compound  space group  system  method  remark  result
SiS2  -  Ga at the Si position (Ga_Si) in a sheet, 4.17% Ga substitution  DFT (r2SCAN)  -  height between the outermost atoms 2.720 Å; mean distance from the doped site to its 6 nearest neighbours 2.420 Å; change in area per atom 0.144 %
VTi2Hf2Se10  -  As at the Se position (As_Se) (next to 1 Hf and 2 Ti) in a sheet, 5% As substitution  DFT-PBEsol  -  height between the outermost atoms 3.269 Å; mean distance from the doped site to its 3 nearest neighbours 2.579 Å; change in area per atom -0.568 %
Bi2Sb2STe5  -  neutral Te vacancy (site 3 of 5) in a sheet, 20-atom cell  DFT (r2SCAN)  -  height between the outermost atoms 7.455 Å; mean outward shift of the defect site's first shell of neighbours -0.098 Å; largest shift of a host atom 0.289 Å
TaS2  -  As at the S position (As_S) in a sheet, 7.14% As substitution  DFT (r2SCAN)  -  height between the outermost atoms 3.410 Å; mean distance from the doped site to its 3 nearest neighbours 2.594 Å; change in area per atom 0.342 %
Au2Pt3  -  (0001) slab, film thickness ~12 Å, {111}-oriented with respect to the parent cubic axes  DFT-PBEsol  doubtful  height between the outermost atoms 9.372 Å
Al2Mg2Se3Te2  P-3m1, no. 164  freestanding sheet, thickness of 2 layers  HSE06+D3  doubtful: two programs disagree under rVV10  height between the outermost atoms 29.44 Å; mean spacing of the layers 16.56 Å
Ga3InSe4  -  Si at the Ga position (Si_Ga) (site 1 of 3) in a sheet, 8.33% Si substitution  DFT (r2SCAN)  -  height between the outermost atoms 5.064 Å; mean distance from the doped site to its 4 nearest neighbours 2.433 Å; change in area per atom 0.982 %
NbMo4SSe9  -  neutral Se vacancy (site 2 of 5) in a sheet, 30-atom cell  DFT (r2SCAN)  -  height between the outermost atoms 3.421 Å; mean outward shift of the defect site's first shell of neighbours -0.019 Å; largest shift of a host atom 0.095 Å
SrO4Cl2  -  neutral O vacancy (V_O) in a sheet, 28-atom supercell  DFT (r2SCAN)  -  height between the outermost atoms 4.425 Å; mean outward shift of the defect site's first shell of neighbours -0.636 Å; largest shift of a host atom 0.652 Å
GaInTe2  -  neutral antisite Te on the Ga sublattice (Te_Ga) in a sheet, 36-atom supercell  DFT (r2SCAN)  -  height between the outermost atoms 5.514 Å; mean outward shift of the defect site's first shell of neighbours 0.373 Å; largest shift of a host atom 0.419 Å
Ni5SiSe2  -  neutral antisite Ni on the Se sublattice (Ni_Se) in a sheet, 32-atom supercell  DFT (r2SCAN)  -  height between the outermost atoms 6.332 Å; mean outward shift of the defect site's first shell of neighbours 0.003 Å; largest shift of a host atom 0.013 Å
AlGeTe3  -  neutral Te vacancy in a sheet, 40-atom cell  DFT (r2SCAN)  -  height between the outermost atoms 3.755 Å; mean outward shift of the defect site's first shell of neighbours 0.105 Å; largest shift of a host atom 0.676 Å
HBiSe2O6  -  neutral O vacancy (V_O) (site 4 of 6) in a sheet, 30-atom supercell  hybrid DFT (HSE06)  -  height between the outermost atoms 4.999 Å; mean outward shift of the defect site's first shell of neighbours -0.399 Å; largest shift of a host atom 0.642 Å
ZrHfS2Se2  -  Bi at the Zr position (Bi_Zr) in a sheet, 16.7% Bi substitution  DFT (r2SCAN)  -  height between the outermost atoms 3.266 Å; mean distance from the doped site to its 6 nearest neighbours 2.823 Å; change in area per atom 0.979 %
ZrTe  -  neutral Zr vacancy (V_Zr) in a sheet, 36-atom supercell  DFT (r2SCAN)  -  height between the outermost atoms 4.321 Å; mean outward shift of the defect site's first shell of neighbours -0.035 Å; largest shift of a host atom 0.108 Å
SrHI  P4/nmm, no. 129  freestanding sheet, 1L  HSE06+D3  -  height between the outermost atoms 5.820 Å; lattice constant a 4.237 Å
NiBi2F8  -  neutral F vacancy (next to 1 Ni) in a sheet, 33-atom cell  DFT (r2SCAN)  -  height between the outermost atoms 2.905 Å; mean outward shift of the defect site's first shell of neighbours -0.079 Å; largest shift of a host atom 0.149 Å
Ac2SiBr2  -  neutral antisite Si on the Br sublattice (Si_Br) in a sheet, 35-atom supercell  DFT (r2SCAN)  -  height between the outermost atoms 7.346 Å; mean outward shift of the defect site's first shell of neighbours 0.172 Å; largest shift of a host atom 0.479 Å
NbMo2Se6  -  neutral Nb-on-Mo antisite (site 2 of 2) in a sheet, 27-atom cell  DFT (r2SCAN)  -  height between the outermost atoms 3.375 Å; mean outward shift of the defect site's first shell of neighbours 0.038 Å; largest shift of a host atom 0.060 Å
AgBrCl  -  neutral Br vacancy (V_Br) in a sheet, 36-atom supercell  DFT (r2SCAN)  -  height between the outermost atoms 3.269 Å; mean outward shift of the defect site's first shell of neighbours 0.253 Å; largest shift of a host atom 0.361 Å
Ti2SiAsTe2  -  neutral Si vacancy in a sheet, 24-atom cell  DFT (r2SCAN)  -  height between the outermost atoms 6.631 Å; mean outward shift of the defect site's first shell of neighbours 0.006 Å; largest shift of a host atom 0.102 Å